r2SCAN-D4//ωB97X-D3(BJ) run on gas-phase ion-pair formation e⁻ + Si(NC4H8) → Si⁻ + NC4H8⁺ (rearranged) + e⁻, ligand: pyrrolidino (remark: not checked against measurements) finished: minimum energy thermochemically required for the reaction at 0 K = 7.60 eV